{"formula": "CaPd4Ga2Al", "sg": "R-3m", "case": "(10-10) surface, 5.0 Å film", "xc": "HSEsol", "remark": "doubtful: it includes the strain energy of another functional's geometry", "γ_surf [J m⁻²]": 1.21}
{"formula": "intermetallic BaMnAl3", "sg": "Pm-3m", "case": "La replacing Ba (La_Ba), 1 of 8 replaced", "xc": "r2SCAN+rVV10+SOC", "substitution energy E_sub [eV]": -0.76}
{"formula": "scandium zirconium nitride (Sc2ZrN3)", "sg": "P-3m1", "case": "(10-10) surface, 13.8 Å thick", "xc": "HSE06", "remark": "doubtful: it includes the strain energy of another functional's geometry", "γ_surf [J m⁻²]": 2.77}
{"formula": "calcium mercury bromide (Ca2HgBr6)", "sg": "C2/m", "case": "neutral Ca-site vacancy (V_Ca), 27-atom supercell, referenced to the pure elements", "xc": "rVV10", "formation energy [eV]": 7.79}
{"formula": "barium calcium aluminum phosphide (Ba2CaAl2P4)", "sg": "C2/m", "xc": "r2SCAN+D4", "remark": "doubtful", "ε_s": 16.2}
{"formula": "KNaLaNbO5", "sg": "P4/nmm", "case": "Mo replacing Nb (Mo_Nb), 1 of 4 replaced", "xc": "MS1", "remark": "doubtful: differences from other cells or methods may come from unequal k-meshes, smearings or other settings", "largest on-site spin moment [μ_B]": 0.803}
{"formula": "In6PAs2Sb3", "sg": "P1", "case": "Ga replacing In (Ga_In) (site 5 of 6), 1 of 12 replaced", "xc": "r²SCAN", "cell length a [Å]": 4.426, "b lattice parameter [Å]": 7.690, "c lattice constant [Å]": 11.73, "average nearest-neighbor distance at the 4-coordinate dopant site [Å]": 2.594, "ΔV/V (per-atom volumes) [%]": -1.729}
{"formula": "Ti2IrNiCu2Al2", "sg": "P-4m2", "case": "neutral Al-on-Ir antisite, 32-atom cell", "xc": "HSEsol", "electronic DOS in a window of about ±0.4 eV centered on the Fermi energy [states/eV per atom]": 0.303}
{"formula": "intermetallic Sc2Au2Zn3", "case": "film, in (100) orientation,, roughly 9 angstroms thick, using the ordered phase's crystallographic axes, outermost gold atoms replaced by platinum", "xc": "HSE06", "E_vac − E_F [eV]": 3.46}
{"formula": "tantalum niobium nitride (TaNbN2)", "sg": "P-6m2", "case": "(11-20) surface, 7.3 Å thick", "xc": "r²SCAN", "electronic DOS in a window of about ±0.2 eV centered on the Fermi energy [states/eV per atom]": 0.467}
{"formula": "intermetallic Co4Pt2Cu(11-20) slab", "sg": "R-3m", "case": "3.9 Å thick", "xc": "optB88-vdW", "E_vac − E_F [eV]": 4.70}
{"formula": "intermetallic TiPt2Ga", "sg": "Pmmn", "case": "neutral Ti-on-Pt antisite defect (Ti_Pt), 32-atom supercell, referenced to the pure elements", "xc": "r2SCAN+SOC", "remark": "doubtful: it includes the strain energy of another functional's geometry", "formation energy [eV]": 0.75}
{"formula": "niobium molybdenum aluminum carbide (Nb2MoAlC2)", "sg": "P3m1", "case": "neutral Nb-site vacancy (V_Nb) (site 4 of 4), 48-atom supercell", "xc": "r²SCAN", "remark": "doubtful: the cells may differ in a second way, such as a distortion that only some of them made, so their differences needn't come from the stated change", "electronic DOS in a window of about ±0.4 eV centered on the Fermi energy [states/eV per atom]": 0.448}
{"formula": "intermetallic La2Cu2Ga", "sg": "P4/mbm", "xc": "HSE06", "remark": "doubtful: it includes the strain energy of another functional's geometry", "formation energy [eV per atom]": -0.33}
{"formula": "GaAl3Sb4", "sg": "Pm", "xc": "r²SCAN", "cell length a [Å]": 7.166, "b lattice parameter [Å]": 4.351, "c lattice constant [Å]": 7.522}
{"formula": "calcium copper phosphide (CaCu4P2)", "sg": "P42/mnm", "case": "(001) surface, 9.4 Å thick", "xc": "r²SCAN", "γ_surf [J m⁻²]": 1.15}
{"formula": "cesium sodium telluride (Cs3Na5Te8)", "sg": "Cm", "xc": "PET-OMat-S+D3(BJ) (machine-learned potential)", "remark": "doubtful: the cells may differ in a second way, such as a distortion that only some of them made, so their differences needn't come from the stated change", "average volume per atom [Å^3/atom]": 36.7}
{"formula": "intermetallic Ru2CoAl3", "sg": "P-3m1", "case": "Ag replacing Ru (Ag_Ru), 1 of 12 replaced", "xc": "LDA", "electronic DOS in a window of about ±0.4 eV centered on the Fermi energy [states/eV per atom]": 0.664}
{"formula": "calcium nickel indium germanide (Ca3NiIn3Ge2)", "sg": "P-62m", "case": "(10-10) surface, 12.6 Å thick", "xc": "SG4", "calculated band gap [eV]": 0.00}
{"formula": "intermetallic Ti2Co3Ni", "sg": "R-3m", "case": "Ta replacing Ti (Ta_Ti), 1 of 8 replaced", "xc": "PBEsol", "electronic DOS in a window of about ±0.4 eV centered on the Fermi energy [states/eV per atom]": 1.361, "spin polarization P close to the Fermi level [%]": -12.35, "total magnetization of the cell [μ_B]": 4.793, "largest on-site spin moment [μ_B]": 0.447}
{"formula": "W2S3Te", "sg": "P2/m", "xc": "PET-OMat-S+D3(BJ) (machine-learned potential)", "remark": "without LO-TO splitting", "top zone-centre optical mode [cm⁻¹]": 422}
{"formula": "intermetallic Ta2Ti3WMo10", "sg": "Pmmm", "xc": "PBEsol", "formation energy [eV per atom]": -0.13}
{"formula": "YTlSSe(11-20) slab", "sg": "P63mc", "case": "6.0 Å thick", "xc": "HISS", "EA [eV]": 2.16}
{"formula": "Ta3MoSi2C6", "sg": "P3m1", "case": "B replacing C (B_C) (site 5 of 6), 1 of 24 replaced", "xc": "r²SCAN", "electronic DOS in a window of about ±0.4 eV centered on the Fermi energy [states/eV per atom]": 0.363}